{"compound": "an isolated pair of neutral Ti and Ir atoms", "system": "lowest electronic state found, classical scattering by the repulsive part of the potential, by centre-of-mass energy", "method": "scalar-relativistic PBE0", "remark": "not checked against measurements", "momentum-transfer cross section at 100 eV [Å²]": 3.95, "momentum-transfer cross section at 300 eV [Å²]": 2.63, "momentum-transfer cross section at 1000 eV [Å²]": 1.53, "momentum-transfer cross section at 3000 eV [Å²]": 0.824}
{"compound": "free pair of neutral sulfur and indium atoms", "system": "lowest electronic state found, classical scattering, repulsive part of the potential, vs. center-of-mass energy", "method": "scalar-relativistic PBE0", "remark": "not checked against measurements", "momentum-transfer cross section at 100 eV [Å²]": 4.00, "momentum-transfer cross section at 300 eV [Å²]": 2.43, "momentum-transfer cross section at 1000 eV [Å²]": 1.29}